r2SCAN meta-GGA run on InAl3N4 in P3m1, trigonal, uniaxial strain ε = +3% along [0001] finished: mean transverse strain = -0.599 %
r2SCAN meta-GGA run on ScInAlN3 in P3m1, -1.5% uniaxial strain along [1-100] finished: mean transverse strain = 0.375 %
r2SCAN meta-GGA run on CdI2-type PdTe2, uniaxial strain ε = -1.5% along [0001] finished: mean transverse strain = 0.301 %
HSE06 hybrid DFT run on MgSO4 in I-4, tetragonal, uniaxial strain ε = -1% along [001] finished: mean transverse strain = 0.385 %
r2SCAN meta-GGA run on chalcopyrite ZnSiP2, uniaxial strain ε = -1% along [110] finished: mean transverse strain = 0.227 %
r2SCAN meta-GGA run on SnSi7 in P3m1, -0.8% uniaxial strain along [1-100] finished: mean transverse strain = 0.187 %
HSE06 hybrid DFT run on 15R-SiC in R3m, +1.6% uniaxial strain along [11-20] finished: mean transverse strain = -0.235 %
r2SCAN meta-GGA run on L10 MnPd, uniaxial strain ε = -2.25% along [110] finished: mean transverse strain = 0.694 %
r2SCAN meta-GGA run on CaSiTeO6 in P-6c2, +3% uniaxial strain along [0001] finished: mean transverse strain = -0.312 %
r2SCAN meta-GGA run on Mg2ZnO3 in I4/mmm, tetragonal, uniaxial strain ε = -1.6% along [001] finished: mean transverse strain = 0.480 %
r2SCAN meta-GGA run on Rh3Zn2Sb in P-3m1, trigonal, uniaxial strain ε = +1% along [11-20] finished: mean transverse strain = -0.348 %
r2SCAN meta-GGA run on Ag2InSnSb2 in R3m, rhombohedral, uniaxial strain ε = -2.25% along [0001] finished: mean transverse strain = 0.845 %
r2SCAN meta-GGA run on Na2PbCdCl6 in R3, rhombohedral, uniaxial strain ε = +1.5% along [1-100] finished: mean transverse strain = -0.539 %
r2SCAN meta-GGA run on GaAl2P2As in P3m1, -1% uniaxial strain along [11-20] finished: mean transverse strain = 0.235 %
r2SCAN meta-GGA run on Sc6O in P-31m, trigonal, uniaxial strain ε = -4.5% along [0001] finished: mean transverse strain = 1.004 %
r2SCAN meta-GGA run on Ni3In in P63/mmc, -2.4% uniaxial strain along [1-100] finished: mean transverse strain = 0.810 %
DFT (PBEsol) run on EuAgSeF in P4/nmm, tetragonal, uniaxial strain ε = +3% along [110] finished: mean transverse strain = -1.010 %
r2SCAN meta-GGA run on In2Ga2As3Sb in P3m1, +1.6% uniaxial strain along [1-100] finished: mean transverse strain = -0.396 %
r2SCAN+D3(BJ) run on Pt2Se3Te in P3m1, trigonal, uniaxial strain ε = +2% along [1-100] finished: mean transverse strain = -0.923 %
r2SCAN meta-GGA run on KAsF6 in R-3, rhombohedral, uniaxial strain ε = -1.5% along [0001] finished: mean transverse strain = 0.229 %
r2SCAN meta-GGA run on Nb4Ni4SiGe3 in I4mm, +0.75% uniaxial strain along [110] finished: mean transverse strain = -0.253 %
DFT (PBEsol) run on BaAg2Br8 in I422, +2% uniaxial strain along [110] finished: mean transverse strain = -0.550 %
r2SCAN meta-GGA run on Al2BAs3 in P3m1, trigonal, uniaxial strain ε = -1% along [0001] finished: mean transverse strain = 0.223 %
HSE06 hybrid DFT run on MgIn2HfO6 in R3, rhombohedral, uniaxial strain ε = -4.5% along [11-20] finished: mean transverse strain = 1.656 %